First-principles data

We ran PET-OMat-S (machine-learned potential) on AlCo3Ti2 (space group Cmmm, #65) and found that its ΔEf is -0.5 eV per atom. We ran PBEsol on Ag2CaSr (space group Fm-3m, #225) and found that its resistivity ρ at 300 K is 14 uOhm cm. We ran r²SCAN on NiRuSc2 (space group P4/mmm, #123) (under 5 GPa) (remark: without LO-TO splitting) and found that its highest phonon wavenumber at q = 0 (without LO–TO splitting) is 336 1/cm. We ran PET-MAD-S 1.6 (machine-learned potential) on Rh7Sn (space group Fm-3m, #225) and found that its frequency of the lowest Γ-point optical mode (negative values denote imaginary frequencies) is 101.4 1/cm. We ran PET-OMat-S (machine-learned potential) on Al7Ru (space group Fmmm, #69) and found that its average volume per atom is 15 Å^3/atom. When S3SeTeZn5 (space group P1, #1) is calculated with r²SCAN+SOC (remark: doubtful: it includes the strain energy of another functional's geometry), the ΔEf is -0.9 eV per atom. When PtV (space group P4/mmm, #123) (-1% isotropic strain within the (001) plane) is calculated with HSE12s+SOC (remark: without LO-TO splitting), the highest phonon wavenumber at q = 0 (without LO–TO splitting) is 252 1/cm. We ran PBEsol on BNi2 (space group I4/mcm, #140) (+2% biaxial (001) strain at constant perpendicular cell length) and found that its frequency of the lowest Γ-point optical mode (negative values denote imaginary frequencies) is 140.0 1/cm.